Computed values

trigonal CoAu₃Cu₂Sn₆ (space group P3̄m1) by PBEsol → lowest optical phonon at the zone centre (negative if imaginary) 38.68 cm⁻¹
CsSrCl3 (space group Cmcm) by PBEsol → lowest optical phonon at the zone centre (negative if imaginary) 36.87 cm⁻¹
In4Te2SeS (space group Pm) by PET-MAD-S 1.6+D3(BJ) (machine-learned potential) → lowest optical phonon at the zone centre (negative if imaginary) 36.74 cm⁻¹
monoclinic BaThTe₄ (space group C2/m) by MACE-MPA-0 (machine-learned potential) → lowest optical phonon at the zone centre (negative if imaginary) 34.29 cm⁻¹
orthorhombic In₅NP₃As (space group Imm2) by PBEsol → lowest optical phonon at the zone centre (negative if imaginary) 43.52 cm⁻¹
monoclinic NiAgAl₂ (space group C2/m) by EAM (force field) (remark: doubtful: it relaxed to a cell whose proportions differ from the given one's by over 8%) → lowest optical phonon at the zone centre (negative if imaginary) 110.5 cm⁻¹
orthorhombic Ni₂GeSi (space group Pmn2₁) by PET-OMat-S (machine-learned potential) → lowest optical phonon at the zone centre (negative if imaginary) 122.1 cm⁻¹
monoclinic BiSb₃Se₆ (space group Cm) by MACE-MPA-0+D3(BJ) (machine-learned potential) → lowest optical phonon at the zone centre (negative if imaginary) 46.89 cm⁻¹
cubic CoCu₃ (space group Pm3̄m) by SevenNet-0 (machine-learned potential) → lowest optical phonon at the zone centre (negative if imaginary) 159.2 cm⁻¹
tetragonal YSc₂InN₄ (space group I4̄m2) by PET-OMat-S (machine-learned potential) → lowest optical phonon at the zone centre (negative if imaginary) 115.2 cm⁻¹
orthorhombic BaLaBi (space group Imm2) by PET-OMAD-S (machine-learned potential) → lowest optical phonon at the zone centre (negative if imaginary) 19.75 cm⁻¹
hexagonal Mg₁₀CdPb (space group P6̄2m) by MACE-MPA-0 (machine-learned potential) → lowest optical phonon at the zone centre (negative if imaginary) 46.28 cm⁻¹
trigonal NiAgIn (space group P3m1) by MACE-MPA-0 (machine-learned potential) → lowest optical phonon at the zone centre (negative if imaginary) 71.54 cm⁻¹
orthorhombic Zn₂SeTe (space group Pmn2₁) by MACE-MPA-0 (machine-learned potential) → lowest optical phonon at the zone centre (negative if imaginary) 40.84 cm⁻¹
orthorhombic HfWO₄ (space group Cmmm) by PET-OMAD-S (machine-learned potential) → lowest optical phonon at the zone centre (negative if imaginary) -42.30 cm⁻¹
monoclinic Au₃Cd₂ (space group C2/m) by SevenNet-0 (machine-learned potential) → lowest optical phonon at the zone centre (negative if imaginary) 42.47 cm⁻¹
PbSn2SSe2 (space group P-3m1) by PET-OMat-S (machine-learned potential) → lowest optical phonon at the zone centre (negative if imaginary) -31.43 cm⁻¹
monoclinic PdSeS (space group P2₁/c) by PET-OMAD-S (machine-learned potential) → lowest optical phonon at the zone centre (negative if imaginary) 22.43 cm⁻¹
monoclinic CoAl₅ (space group P2/m) by PET-OMat-S (machine-learned potential) → lowest optical phonon at the zone centre (negative if imaginary) 99.71 cm⁻¹
monoclinic AgCu₄Al₅ (space group Cm) by PET-OMat-S (machine-learned potential) → lowest optical phonon at the zone centre (negative if imaginary) 80.07 cm⁻¹
rhombohedral In₃Ga₂P₂As₃ (space group R3m) by PBE → lowest optical phonon at the zone centre (negative if imaginary) 34.62 cm⁻¹
rhombohedral GaSbP₆ (space group R3m) by PBEsol → lowest optical phonon at the zone centre (negative if imaginary) 79.42 cm⁻¹
monoclinic In₅P₂AsSb₂ (space group Cm) by PET-OMat-S (machine-learned potential) → lowest optical phonon at the zone centre (negative if imaginary) 39.37 cm⁻¹
AuAgIn (space group F-43m) by PBEsol → lowest optical phonon at the zone centre (negative if imaginary) 110.8 cm⁻¹